We ran r2SCAN+U on NpAm6O12 (R-3) and found that its number of 5f electrons per americium atom in filled states is 6.2, its mean energy of the filled americium 5f states measured from the Fermi level is -1.02 eV, its number of 2p electrons per oxygen atom in filled states is 4.7 and its mean energy of the filled oxygen 2p states measured from the Fermi level is -4.07 eV.

When TlUCl4 (C2/c) is calculated with r2SCAN+U, the shortest U–Cl bond length is 2.86 angstrom and the shortest Tl–Cl bond length is 3.26 angstrom.

When GeInK (P4/nmm, No. 129) is calculated with DFT-r2SCAN, the Re(ε) at 633 nm is 5.5 and the imaginary dielectric function ε_2(633 nm) is 22.

We ran DFT-r2SCAN on IrPdRh₂ (R3̄m, No. 166) and found that its bulk modulus K is 272 GPa.

When MgO₁₀Te₂V₂ (P1̄, No. 2) is calculated with DFT-r2SCAN, the ΔE_hull is 0.0 meV per atom, the atomisation energy per atom is 4.96 eV per atom, the crystal density is 4.95 g/cm^3 and the spin-orbit-corrected formation energy per atom is -2.023 eV per atom.

We ran DFT-r2SCAN on ScTi2B6 (P6/mmm) and found that its number of 3d electrons per scandium atom in filled states is 2.0, its mean energy of the filled scandium 3d states measured from the Fermi level is -3.02 eV, its number of 3d electrons per titanium atom in filled states is 2.8, its mean energy of the filled titanium 3d states measured from the Fermi level is -2.53 eV, its number of 2p electrons per boron atom in filled states is 2.6 and its mean energy of the filled boron 2p states measured from the Fermi level is -4.34 eV.

When Ge₂Mn₂Nd (I4/mmm, No. 139) is calculated with DFT-r2SCAN, the C11 is 159 GPa, the C12 is 42.1 GPa, the C13 is 49.1 GPa, the C33 is 144 GPa, the C44 is 58.3 GPa and the C66 is 54.6 GPa.

When BaGe₂Pt₂ (Cmcm, No. 63) is calculated with DFT-r2SCAN, the electric field gradient V_zz at Ba is -13.0 ×10²¹ V/m², the EFG asymmetry parameter η at the Ba site is 0.70, the magnitude of the Ba quadrupole coupling constant is 74.4 MHz, the position of the highest-frequency peak in the barium NQR spectrum is 40.1 MHz, the electric field gradient V_zz at Ge is 9.28 ×10²¹ V/m² and the EFG asymmetry parameter η at the Ge site is 0.11.